First-principles data

According to r2SCAN, a (112) slab of MgAu$_3$ [I4/mmm, no. 139] has a surface energy of 1.1 J/m².
According to r2SCAN, a (111) slab of SmVB$_4$ [Pbam, no. 55] has a surface energy of 2.8 J/m².
At the r2SCAN level, the (10-12) surface of LaThN2 [P63/mmc] shows a surface energy of 1.1 J/m².
According to PBE, a (331) slab of ScAg$_2$Al [Fm$\bar{3}$m, no. 225] has a surface energy of 1.2 J/m².
According to r2SCAN, a (110) slab of MoSi2-type HfPd$_2$ has a surface energy of 1.6 J/m².
According to PBE, a (112) slab of La$_2$Tl [I4/mmm, no. 139] has a surface energy of 0.7 J/m².
At the r2SCAN level, a (001) slab of CsNi$_2$Sb$_2$ [I4/mmm, no. 139] (alternate slab termination, spin-restricted) (remark: perhaps lowered by a distortion) shows a surface energy of 0.5 J/m².
According to r2SCAN, a (010) slab of TiAsTe [Immm, no. 71] has a surface energy of 0.5 J/m².
According to PBE, a (100) slab of rock-salt CdSe has a surface energy of 0.1 J/m².
According to r2SCAN, a (110) slab of ScIr$_3$B [Pm$\bar{3}$m, no. 221] has a surface energy of 2.4 J/m².
According to r2SCAN+rVV10, a (100) slab of Ba$_3$MgS$_3$Cl$_2$ [Pnma, no. 62] (alternate slab termination) has a surface energy of 0.5 J/m².
According to r2SCAN+rVV10, a (10$\bar{1}$) slab of scotlandite (PbSO$_3$) has a surface energy of 0.5 J/m².
At the r2SCAN level, a (001) slab of CaScSi [I4/mmm, no. 139] shows a surface energy of 0.6 J/m².
According to r2SCAN+rVV10, a (101) slab of LaSb$_2$ [I4/mmm, no. 139] has a surface energy of 0.5 J/m².
At the r2SCAN+rVV10 level, a (102) slab of NiBi$_3$ [Pnma, no. 62] (spin-restricted) shows a surface energy of 0.4 J/m².
At the r2SCAN+rVV10 level, the (20-1) surface of RaSeS [C2/m] (remark: perhaps lowered by a distortion) shows a surface energy of 0.4 J/m².
At the r2SCAN+D4 level, a (0001) slab of YBr$_3$ [R$\bar{3}$, no. 148] shows a surface energy of 0.1 J/m².
According to r2SCAN, the (0001) surface of KLaCu2Sb2 [P-3m1] has a surface energy of 0.4 J/m².
According to r2SCAN, a (331) slab of Tl$_2$Ta$_2$O$_7$ [Fd$\bar{3}$m, no. 227] (remark: perhaps lowered by a distortion) has a surface energy of 0.9 J/m².
According to r2SCAN+rVV10, a (130) slab of BaSr$_2$Pt$_3$ [Cmcm, no. 63] has a surface energy of 0.8 J/m².
According to r2SCAN, a (11$\bar{2}$1) slab of C40 CrSi$_2$ (spin-restricted) has a surface energy of 2.2 J/m².
At the r2SCAN+rVV10 level, a (10$\bar{1}$0) slab of Na$_2$CoIrS$_4$ [P$\bar{3}$m1, no. 164] (spin-restricted) shows a surface energy of 0.9 J/m².
At the r2SCAN level, a (10$\bar{1}$1) slab of Ba$_2$Rh$_9$B$_6$ [P6/mmm, no. 191] shows a surface energy of 1.7 J/m².
According to PBE, a (01$\bar{1}$2) slab of trigonal SrGe$_2$ has a surface energy of 0.7 J/m².